Measurements on SiO2 (quartz, P3121) find a band gap of 9.0 eV (approximate). We ran DD-RSH-CAM on coesite (SiO2) in C2/c and found that its theoretical electronic band gap is 10.5 eV.
We ran DD-RSH-CAM with spin-orbit coupling on Na₂AlRhO₄ in No. 12 and found that its theoretical electronic band gap is 5.7 eV.
When SrLa₇Y₂₄O₄₈ in No. 2 is calculated with HSE06, the theoretical electronic band gap is 0.4 eV.
When CaGd2Te4 in P2/m is calculated with HSE06, the theoretical electronic band gap is 1.3 eV.